gas-phase reaction TeH(NMe2) → TeH + NMe2 | ωB97M-V//PBE0-D3(BJ) (remark: not checked against measurements; spin-orbit coupling is treated only roughly) | BDE_298 161.5 kJ mol⁻¹ | Gibbs free energy of reaction at 298 K and 1 bar 113 kJ mol⁻¹ | Gibbs free energy of reaction at 500 K and 1 bar 82 kJ mol⁻¹ | Gibbs free energy of reaction at 700 K and 1 bar 51 kJ mol⁻¹
gas-phase reaction Zr(NMe2)4(C2H4) → Zr(NMe2)4 + C2H4 | ωB97M(2)//PBE0-D3(BJ) (remark: not checked against measurements; a ligand is only loosely held) | BDE_298 11.4 kJ mol⁻¹
gas-phase reaction PF2 → PF + F | r2SCAN-D4//PBE0-D3(BJ) | BDE_298 496.5 kJ mol⁻¹
gas-phase reaction In(NMe2)2(OiPr) → In(NMe2)2 + OiPr | PBE0-D3(BJ) (remark: not checked against measurements) | BDE_298 280.3 kJ mol⁻¹ | ΔS(298 K, 1 bar) for the reaction 181 J/(mol K)